First-principles data

- NaIrIn5 (P4/mmm): r2SCAN resistivity times mean free path along worst axis 15.7 ×10⁻¹⁶ Ω m²
- Ho2Ni2In (Cmmm): r2SCAN resistivity times mean free path along worst axis 30.9 ×10⁻¹⁶ Ω m²